Computed values

Task: estimate the PBEsol result for ZrCuGa intermetallic (space group P63/mmc).
Answer: E_f -0.48 eV/atom

Task: estimate the r²SCAN+rVV10 result for WMnO4 (space group Cmcm) (remark: not the ground state).
Answer: net spin moment 0.83 μB/atom